First-principles data

| Formula | Space group | Theory | Result |
|---|---|---|---|
| rhombohedral AlGaNAs | R3m | r2SCAN+D3(BJ) | density of states within about 0.2 eV of the Fermi level 0.317 states/eV per atom; mean Fermi velocity 6.739 10⁵ m/s |
| ReMoO6 | Amm2 | rVV10 | density of states within about 0.2 eV of the Fermi level 0.202 states/eV per atom |